[HSE06 on r2SCAN geometries] a-InGaZnO4, O atom (bonded to 1 In and 3 Zn; 3.53 Å from the defect) at an O vacancy holding one H (charge -1; as H on metal; the missing O was bonded to 3 In and 1 Zn; nearest metals Zn at 1.6 Å, In at 2.0 Å, In at 2.3 Å, In at 2.5 Å and Ga at 3.6 Å) (remark: such values missed their lab check; a learned potential made the glass; metals trap two of the electrons, and in HSE06 such forms are almost never as stable as charge +1): quadrupole coupling C_Q of ¹⁷O = 3.30 MHz